First-principles data

According to r2SCAN-D4//ωB97X-D3(BJ), dissociative electron ionisation of an isolated YS molecule into Y⁺, neutral S and 2 outgoing electrons (remark: not checked against measurements; a ground state's spin is unsure) has a thermochemical threshold energy at 0 K of 11.73 eV.